## 4-methylamino-3-penten-2-one adsorbed on bare Cu(111), coverage 1.14 per nm², intact
r2SCAN+rVV10 results
shortest bond from adsorbate O to surface Cu: 2.13 Å
largest Δd(C-O) on adsorption: 0.025 Å
largest Δd(C-C) on adsorption: -0.012 Å